Calculated properties

Crystal; Case; Theory; Remark; log10 of the site-normalized net reaction rate in s⁻¹ at 150 °C, with competing channels neglected; log10 of the site-normalized net reaction rate in s⁻¹ at 250 °C, with competing channels neglected; log10 of the site-normalized net reaction rate in s⁻¹ at 350 °C, with competing channels neglected; log10 of the site-normalized net reaction rate in s⁻¹ at 450 °C, with competing channels neglected
chlorinated m-HfO2(-111) (2.3 terminal Cl/nm², 6.9 bridging Cl/nm²); reaction Cl* + MoF6 → F* + MoF5Cl, cell footprint 1.31 nm², gas pressure set to 10 Pa; transition-state theory on HSE06-D3(BJ)//r2SCAN+rVV10; "r2SCAN+rVV10 missed its lab check on sticking probabilities; includes the strain of a crowded layer; the saddle covers only part of the step"; -7.7; -6.4; -5.5; -4.8